First-principles data

At the HSE level, the aluminum–vacancy complex (Al_Zn–Vac_In) in InGaZnO₄ (IGZO) [P2/m] (Ga and Zn ordered in rows, charge -1, spin 1/2, on the In site with 6 O at a mean 2.19 Å, about Cs symmetry, nucleus: In with 6 O at 2.10 to 2.28 Å, 2.22 Å from the atom with the most spin, mean of 2 alike) (remark: the isotropic part lacks core polarization) shows a principal ¹¹⁵In hyperfine value (smallest in size) of -76.2 MHz, a principal ¹¹⁵In hyperfine value (middle in size) of -77.2 MHz and a principal ¹¹⁵In hyperfine value (largest in size) of -83.1 MHz. According to HSE, Zn on In's site next to a vacancy of In in bixbyite In2O3 [Ia-3] (charge -1, spin 1/2, on the In site with 6 O at a mean 2.18 Å and the In site with 6 O at a mean 2.19 Å, about C1 symmetry, nucleus: In with 6 O at 2.11 to 2.47 Å, 2.47 Å from the atom with the most spin) (remark: the isotropic part lacks core polarization) has a principal ¹¹⁵In hyperfine value (smallest in size) of -33.6 MHz, a principal ¹¹⁵In hyperfine value (middle in size) of -34.4 MHz and a principal ¹¹⁵In hyperfine value (largest in size) of -35.0 MHz.